monoclinic Mo$_{8}$W$_{2}$Nb [C2/m] by DFT (PBEsol) => electronic density of states near the Fermi level (within about 0.4 eV) 0.567 states/eV per atom, polycrystalline shear modulus in the Voigt-Reuss-Hill approximation 131.1 GPa, modulus of elasticity (Hill average) 340.2 GPa, polycrystalline Poisson's ratio ν (Hill average) 0.297, longitudinal acoustic velocity (polycrystalline average) 6.178 km s⁻¹, aggregate shear-wave velocity V$_{S}$ 3.317 km s⁻¹
HfTiP [P31m] by rev-vdW-DF2 => electronic density of states near the Fermi level (within about 0.4 eV) 0.838 states/eV per atom
TaMo4CN4 [P3m1] by DFT (LDA) => electronic density of states near the Fermi level (within about 0.4 eV) 0.409 states/eV per atom
tetragonal GaZr$_{4}$Si [I422] by r2SCAN+SOC => electronic density of states near the Fermi level (within about 0.4 eV) 0.764 states/eV per atom